* YTeBr in Pmmn, no. 59, biaxially strained by +1% in the (001) plane: r²SCAN+rVV10 volume per atom 35 Å³ per atom
* ScBiS3 in R3c, no. 161, +0.8% axial strain in the [1-100] direction: PBEsol volume per atom 23 Å³ per atom
* Au4Sn in I-42m, no. 121: PET-OMat-S (machine-learned potential) highest phonon frequency at q = 0 for the cell used in the calculation 162.0 cm^-1
* AuSn in Pm-3m: HISS density of states within about 0.2 eV of the Fermi energy 0.351 states/eV per atom, avg. Fermi velocity vF 14.57 10⁵ m/s
* In6NP5 in Pmm2, no. 25: r²SCAN+D3(BJ)-ATM enthalpy of formation -0.3 eV/atom
* ScGaN2 in Amm2: HSE06 theoretical density 5.681 g/cc, ⟨dNN⟩ 2.092 Å, a 4.405 Å, unit-cell parameter b 4.410 Å, lattice parameter c 12.88 Å, average Ga-site bond length (6 nearest neighbors) 2.171 Å
* rhombohedral LaCuO3, +2.4% axial strain in the [11-20] direction: MACE-MPA-0 (machine-learned potential) energy difference ΔE with respect to the unstrained lattice 3.912 meV/atom, uniaxial stress (tension positive) 3.951 GPa
* Li6NI3 in P-3m1, no. 164: PBEsol+D3(BJ) enthalpy of formation -1.1 eV/atom